Calculated properties

With PBEsol, we obtain for a neutral Ge vacancy (site 4 of 5) in PbSi4Ge5 in Cm (30-atom cell, from the pure elements) an E_f of 2.36 eV.
Calculations on a neutral silicon vacancy (V_{Si}) (next to 1 Ge, 4 Si, 4 Ta and 1 W) in W3Ta2Ge5Si5 in No. 8 (45-atom cell, μi = μi(pure element)) with PET-OMat-S (machine-learned potential) yield an E_f of 2.49 eV.
With PBE, we obtain for a neutral Ti vacancy in TiO2 in P3121 (27-atom cell, O-rich) an E_f of 4.99 eV.
With PBEsol, we obtain for a neutral O vacancy (next to 1 Si and 2 Sn) in SnSiO4 in Cmmm (under +2% of biaxial strain in the (001) plane ({001} on the underlying tetragonal axes), 24-atom cell, from the pure elements) an E_f of 3.60 eV.
With PBEsol, we obtain for a neutral oxygen vacancy (V_{O}) (site 2 of 4) in SnHfGe2O8 in No. 35 (24-atom cell, μi = μi(pure element)) an E_f of 4.57 eV.
With SevenNet-l3i5 (machine-learned potential), we obtain for the neutral oxygen interstitial (O_{i}) in face-centered cubic zirconium (27-atom cell, μi = μi(pure element)) an E_f of -3.22 eV.
Calculations on a neutral magnesium vacancy (V_{Mg}) in wurtzite magnesium telluride (tellurium-rich, 36 atoms/cell) with r2SCAN+D4 (remark: doubtful: it includes the strain energy of another functional's geometry) yield an E_f of 2.49 eV.
With vdW-DF-C09, we obtain for a neutral Mo-on-Cl antisite in Rb2MoAgCl6 in Fm-3m (30-atom cell, from the pure elements) (remark: doubtful: it includes the strain energy of another functional's geometry) an E_f of 7.13 eV.